Computed values

Q: What does r²SCAN+rVV10 give for CH8BeF4LiNO (P21/c, no. 14)?
A: The in-plane electron effective mass is 0.80 m_0, the m$_e$* (DOS) is 1.1 m_0, the CB effective density of states at 300 K is 2.9e+19 per cm³, the gap to the next-higher conduction band is 0.37 eV, the effective mass of holes is 25 m_0 and the in-plane hole effective mass m*$_h$,∥ is 17 m_0.

Task: estimate the r²SCAN+rVV10 result for AgPd$_2$F$_{11}$ (Ibam, #72).
Answer: in-plane electron effective mass 13 m_0, m$_e$* (DOS) 9.2 m_0, CB effective density of states at 300 K 7e+20 per cm³, gap to the next-higher conduction band 0.00 eV, effective mass of holes 11 m_0 and in-plane hole effective mass m*$_h$,∥ 11 m_0

Q: What does r²SCAN+rVV10 give for FeSb$_2$Se$_4$ (C2/m, #12)?
A: The in-plane electron effective mass is 1.5 m_0, the m$_e$* (DOS) is 4.1 m_0, the CB effective density of states at 300 K is 2.1e+20 per cm³, the E(next same-spin CB) − E(lowest CB) is 0.01 eV, the effective mass of holes is 3.8 m_0 and the in-plane hole effective mass m*$_h$,∥ is 3.8 m_0.

Q: What does r²SCAN+rVV10 give for PbIn$_2$I$_2$Cl$_2$ (C2/m, #12)?
A: The in-plane electron effective mass is 0.55 m_0, the m$_e$* (DOS) is 1.1 m_0, the CB effective density of states at 300 K is 2.7e+19 per cm³, the gap to the next-higher conduction band is 1.20 eV, the effective mass of holes is 0.56 m_0 and the in-plane hole effective mass m*$_h$,∥ is 0.47 m_0.

Task: estimate the r²SCAN+rVV10 result for SnGeI$_4$ (P2/m, #10).
Answer: in-plane electron effective mass 0.26 m_0, m$_e$* (DOS) 0.43 m_0, CB effective density of states at 300 K 7e+18 per cm³, gap to the next-higher conduction band 0.45 eV, effective mass of holes 1.3 m_0 and in-plane hole effective mass m*$_h$,∥ 1.0 m_0

Q: What does r²SCAN+rVV10 give for CoVSe$_3$ (Ama2, #40)?
A: The in-plane electron effective mass is 2.1 m_0, the m$_e$* (DOS) is 5.0 m_0, the CB effective density of states at 300 K is 2.8e+20 per cm³, the E(next same-spin CB) − E(lowest CB) is 0.00 eV, the effective mass of holes is 2.8 m_0 and the in-plane hole effective mass m*$_h$,∥ is 3.3 m_0.

Q: What does r²SCAN+rVV10 give for MoO2F2 (Cmcm)?
A: The in-plane electron effective mass is 0.67 m_0, the m$_e$* (DOS) is 5.1 m_0, the CB effective density of states at 300 K is 2.9e+20 per cm³, the gap to the next-higher conduction band is 0.00 eV, the effective mass of holes is 1.8 m_0 and the in-plane hole effective mass m*$_h$,∥ is 1.2 m_0.

Q: What does r²SCAN+rVV10 give for Bi$_2$GaS$_4$Cl (C2/m, #12)?
A: The in-plane electron effective mass is 0.30 m_0, the m$_e$* (DOS) is 0.56 m_0, the CB effective density of states at 300 K is 1e+19 per cm³, the gap to the next-higher conduction band is 1.06 eV, the effective mass of holes is 0.85 m_0 and the in-plane hole effective mass m*$_h$,∥ is 0.61 m_0.

Task: estimate the r²SCAN+rVV10 result for HgPuO$_2$(TeO$_3$)$_2$ (C2/m, #12).
Answer: in-plane electron effective mass 5.4 m_0, m$_e$* (DOS) 13 m_0, CB effective density of states at 300 K 1.1e+21 per cm³, E(next same-spin CB) − E(lowest CB) 0.23 eV, effective mass of holes 16 m_0 and in-plane hole effective mass m*$_h$,∥ 13 m_0

Task: estimate the r²SCAN+rVV10 result for HfTiN$_2$Br$_2$ (Pmm2, #25).
Answer: in-plane electron effective mass 0.36 m_0, m$_e$* (DOS) 1.5 m_0, CB effective density of states at 300 K 4.4e+19 per cm³, gap to the next-higher conduction band 1.02 eV, effective mass of holes 0.52 m_0 and in-plane hole effective mass m*$_h$,∥ 0.35 m_0

Task: estimate the r²SCAN+rVV10 result for ZrS$_2$IBr (P$\bar{1}$, #2).
Answer: in-plane electron effective mass 4.0 m_0, m$_e$* (DOS) 5.2 m_0, CB effective density of states at 300 K 2.9e+20 per cm³, gap to the next-higher conduction band 0.92 eV, effective mass of holes 2.2 m_0 and in-plane hole effective mass m*$_h$,∥ 2.8 m_0

Q: What does r²SCAN+rVV10 give for Lu$_2$NBr$_3$ (C2/m, #12)?
A: The in-plane electron effective mass is 1.2 m_0, the m$_e$* (DOS) is 1.4 m_0, the CB effective density of states at 300 K is 4.3e+19 per cm³, the gap to the next-higher conduction band is 1.31 eV, the effective mass of holes is 3.1 m_0 and the in-plane hole effective mass m*$_h$,∥ is 2.1 m_0.

Task: estimate the r²SCAN+rVV10 result for AgN2Br (Amm2).
Answer: in-plane electron effective mass 0.28 m_0, m$_e$* (DOS) 0.69 m_0, CB effective density of states at 300 K 1.5e+19 per cm³, gap to the next-higher conduction band 1.13 eV, effective mass of holes 0.73 m_0 and in-plane hole effective mass m*$_h$,∥ 0.49 m_0

Q: What does r²SCAN+rVV10 give for C$_{14}$H$_{13}$NO$_6$Zn (P$\bar{1}$, #2)?
A: The in-plane electron effective mass is 7.1 m_0, the m$_e$* (DOS) is 7.8 m_0, the CB effective density of states at 300 K is 5.4e+20 per cm³, the gap to the next-higher conduction band is 0.14 eV, the effective mass of holes is 12 m_0 and the in-plane hole effective mass m*$_h$,∥ is 11 m_0.

Q: What does r²SCAN+rVV10 give for BeAsBr (Cmcm)?
A: The in-plane electron effective mass is 0.20 m_0, the m$_e$* (DOS) is 0.41 m_0, the CB effective density of states at 300 K is 6.7e+18 per cm³, the gap to the next-higher conduction band is 0.21 eV, the effective mass of holes is 0.65 m_0 and the in-plane hole effective mass m*$_h$,∥ is 0.49 m_0.

Q: What does r²SCAN+rVV10 give for GaSnBrCl$_4$ (C2/m, #12)?
A: The in-plane electron effective mass is 0.60 m_0, the m$_e$* (DOS) is 2.7 m_0, the CB effective density of states at 300 K is 1.1e+20 per cm³, the gap to the next-higher conduction band is 0.00 eV, the effective mass of holes is 1.3 m_0 and the in-plane hole effective mass m*$_h$,∥ is 1.0 m_0.